DFT results

* amorphous Si3N4 with 4.3 NH2 and 4.3 NH per nm² versus amorphous SiO2 with 4.1 OH per nm², initial uptake of bis(acetylacetonato)dicarbonylruthenium with no inhibitor, precursor at 10 Pa: transition-state theory on r²SCAN+rVV10 (no better than guessing on published processes) (remark: this method missed its lab check on sticking probabilities; first steps on ideal surfaces, not a film's selectivity; one patch of a glass that a learned potential made; the slab has a lower form; this approach missed its lab check on selectivity; uptake on Si3N4 may be too low; uptake on SiO2 is rough) log10 of the uptake rate on Si3N4 over that on SiO2 (250 °C) -0.3, log10 of the uptake rate on Si3N4 over that on SiO2 (350 °C) -0.5